Calculated properties

formula	system	method	remark	transition-state energy relative to the separated reactants [eV]	activation energy E_a referenced to the adsorbed state [eV]	shift of the transition-state energy by the inhibitor, inhibited less uninhibited surface, each at its best site [eV]
a-HfO2 with 6.7 F/nm²	reaction MoO2Cl2 → MoO2Cl* + Cl* at a full inhibitor layer of butanethiol (bound by BuSH + F* → C4H9S* + HF; 4.2 per nm²), slab cell with a surface area of 1.19 nm²	HSE06-D3(BJ)//r2SCAN+rVV10	not checked against measurements; from a constrained structure, not a true saddle; one patch of a glass that a learned potential made; the slab has a lower form	0.13	1.32	1.19